Computed values

SnS-type Janus monolayer Pb₂STe having Pb–S atoms on the top face and Pb–Te atoms on the bottom face, homogeneous ferroelectric switching, lattice constants fixed, s the path length over all atoms; r2SCAN+rVV10 (remark: not checked against measurements); armchair-direction polar displacement of the metals at reaction coordinate s = 0.12 Å 0.24 Å; armchair-direction polar displacement of the metals at reaction coordinate s = 0.23 Å 0.19 Å; armchair-direction polar displacement of the metals at reaction coordinate s = 0.37 Å 0.10 Å; armchair-direction polar displacement of the metals at reaction coordinate s = 0.5 Å 0.01 Å; armchair-direction polar displacement of the metals at reaction coordinate s = 0.59 Å -0.05 Å; armchair-direction polar displacement of the metals at reaction coordinate s = 0.71 Å -0.13 Å